First-principles data

crystal	case	functional	remark	result
hydroxylated monoclinic ZrO2(-111), with 4.5 bridging OH per nm²	band of the O-H stretch of hydrogen-bonded OH bonded to two Zr (one mode per cell) at the reacting site before the step O-HfCl3* + H2O → O-HfCl2(OH)* + HCl (earlier: HfCl4 binds at O-H and loses Cl as HCl), 1.3 nm² cell	rev-vdW-DF2	not checked against measurements	IR intensity per cell with the field normal to the surface 51 km/mol
gas-phase oxidative addition Ru(dmbd)(CO)2 + GeH4 → RuH(GeH3)(dmbd)(CO)2	dmbd: 2,3-dimethylbutadiene	ωB97X-D3(BJ)	the bond is only partly broken in the product	reaction entropy ΔSr (298 K, 1 bar) -164.5 J/(mol K); ZPE correction to ΔH_rxn 9.3 kJ mol⁻¹
corundum (Al2O3)	Au interstitial, charge 0, spin 1/2, about C1 symmetry, nucleus: Al with 5 O at 1.77 to 2.10 Å, 2.41 Å from the atom with the most spin	PBEsol on HSE06 geometries	this charge is never the stable one	²⁷Al quadrupolar coupling constant -6.68 MHz; Voronoi spin population of the atom 0.038 electrons
SiF3-Si(SiH3)2GeH3/HF2⁻ etch reaction (SiGe cluster model, Si-Si bond breaking, aqueous)	plus 3 explicit H2O, etchant conc. 1 M, proceeding associatively	r²SCAN-D4/SMD//B3LYP-D4	this method missed its lab check	ΔG of the product complex vs. separated reactants (25 °C) -136.3 kJ mol⁻¹
gas-phase WF6 + GeH2 → W(GeH2F)F5 insertion intermediate	singlet state, old and new bonds both present	ωB97X-D3(BJ)	-	tungsten–fluorine distance for the bond that the reaction cleaves 2.26 Å; MBO(W–F) for the bond broken during the reaction 0.33; r_W–Ge (bond formed during the reaction) 2.55 Å; W–Ge Mayer BO (bond made in the reaction) 0.87; r_Ge–F (bond formed during the reaction) 1.85 Å; Ge–F Mayer BO (bond made in the reaction) 0.61
non-crystalline In–Ga–Zn oxide with [In]:[Ga]:[Zn] = 3:2:1	O atom (bonded to 2 In and 1 Ga; 3.17 Å from the defect) at an O vacancy (charge +2; the missing O was bonded to 1 In and 2 Ga; nearest metals In at 2.2 Å, Ga at 2.4 Å, Ga at 3.2 Å, In at 3.7 Å and Ga at 3.8 Å)	HSE06 on r²SCAN geometries	such values missed their lab check; a learned potential made the glass	¹⁷O C_Q 5.08 MHz
(001)-oriented monoclinic HfO2 after surface hydroxylation (7.6 × 10¹⁴ OH/cm² in bridging sites)	C atom (in C11H24N3Zr; bonded to 3 H and N; one of 5 alike) of reacted ZrCp(NMe2)3 (turned into C11H24N3Zr (with H from the slab, on Hf and O)), coverage = 0.95/nm2	r²SCAN+rVV10	other products may be lower	minimum bond distance r_min(C–H) 1.09 Å; longest C–H bond 1.10 Å; interatomic distance between bonded C and N atoms 1.44 Å; height above the topmost non-hydrogen atom of the adsorbate-free surface 4.8 Å
diamond cubic Si	In–Au defect pair (In_Si–Au_Si), charge -1, spin 1/2, about Cs symmetry, nucleus: Si with 3 Si at 2.32 to 2.35 Å and 1 Au at 2.35 Å, 4.13 Å from the atom with the most spin	PBEsol on HSE06 geometries	-	Voronoi spin population of the atom 0.015 electrons
reaction Si2Cl6* → 2 SiCl3* on Ni/Si-terminated NiSi(111) precovered with 1.9 (EtCp) per nm²	slab cell with a surface area of 1.54 nm²	harmonic transition-state theory on r²SCAN+rVV10//rev-vdW-DF2	the same calculation in rev-vdW-DF2 missed its lab check on clean surfaces' barriers; a lower path, on which other bonds change too, may exist; no saddle, and the path may rise further; may be too fast, as any rise to the separated fragments isn't counted	log10 of the forward rate constant in s⁻¹ at 200 °C -2.8; log10 of the forward rate constant in s⁻¹ at 300 °C 0.2; log10 of the forward rate constant in s⁻¹ at 400 °C 2.3; log10 of the reactive sticking probability at 300 °C, assuming no blocking by the layer -11.7
8-formula-unit rutile TiO2 cell containing 1 Zn in place of Ti and 1 more in interstitial positions	stress-free P1 cell, most stable atomic arrangement found, axes from the ideal rutile unit cell (a ≤ b)	PBEsol on r²SCAN+rVV10 geometries	not checked against measurements; functionals give different forms of the rutile cell	site-averaged aa component of the Ti Born effective charge tensor 5.68 e; mean Born charge of titanium in the b direction 5.83 e; Born effective charge along c averaged over all Ti ions 6.79 e; site-averaged aa component of the Zn Born effective charge tensor 2.33 e; mean Born charge of zinc in the b direction 2.36 e; Born effective charge along c averaged over all Zn ions 2.65 e
InGaZnO4 (amorphous, surface OH: 6.9 nm⁻²)	band of the Ga-O stretch of OH bonded to two Ga (the higher in wavenumber of 2 such; one mode per cell) at the reacting site after the step O-GaMe2* + H2O → O-GaMe(OH)* + CH4 (earlier: GaMe3 binds at O-H and loses Me as CH4), 1.2 nm² per periodic cell	rev-vdW-DF2	such values missed their lab check in r2SCAN+rVV10; one small patch, and a learned potential made the glass; the product may have lower forms	ν̃_harm 478 1/cm
gaseous WO2(OtBu)2	name: bis(tert-butoxo)dioxotungsten	G0W0@ωB97X-D3(BJ)//ωB97X-D3(BJ)	not checked against measurements	EB of occupied level 7 (numbered from the HOMO, degenerate levels grouped) 12.9 eV; EB of occupied level 8 (numbered from the HOMO, degenerate levels grouped) 13.0 eV; EB of occupied level 9 (numbered from the HOMO, degenerate levels grouped) 13.3 eV; EB of occupied level 10 (numbered from the HOMO, degenerate levels grouped) 13.4 eV; EB of occupied level 11 (numbered from the HOMO, degenerate levels grouped) 13.5 eV; EB of occupied level 12 (numbered from the HOMO, degenerate levels grouped) 13.6 eV